Calculated properties

Task: estimate the DFT-LDA result for ZrSiN2O (space group Cm, no. 8).
Answer: average distance between Zr and its 4 nearest neighbours 2.057 Å